Q: What does HSE06 give for NbTi2Te5Se (Cm) (remark: doubtful: it includes the strain energy of another functional's geometry)?
A: The energy of mixing from NbTi2Te6 and NbTi2Se6 in the C2/m structure is -1.124 meV/atom.